Simulation summary

crystal	symmetry	method	remark	result
cubic Ta4Co3Sn4	P-43m, #215	r2SCAN	-	bulk modulus K 158 GPa
orthorhombic LaNiSn	Pnma, #62	r2SCAN	-	mass density 7.81 g/cc; energy of cohesion 4.60 eV atom⁻¹; D(E_F) 0.68 per eV per atom
cubic TmPd6CuSb	F-43m, #216	r2SCAN	-	formation energy from the elements -0.31 eV atom⁻¹
trigonal Bi2ReO6Cl	P-3m1, #164	r2SCAN+rVV10	-	formation energy from the elements -1.29 eV atom⁻¹
La2YbSb4	P-4m2	the free ion's multiplets	-	theoretical free-ion effective moment per f ion at 300 K 0.00 μ_B
triclinic Au(AsF6)F2	P-1, #2	r2SCAN+D4	-	mass density 4.76 g/cc
orthorhombic LiMoO2	Pmmn, #59	r2SCAN+U	-	calculated energy gap 3.29 eV
monoclinic Li2Y4NiO8	C2/m, #12	r2SCAN+rVV10	the magnetic order is undecided	maximum on-site magnetic moment 1.65 μ_B; saturation magnetization 0.13 T; energetic preference for ferromagnetism over the lowest-lying alternative ordering 0.0 meV per magnetic atom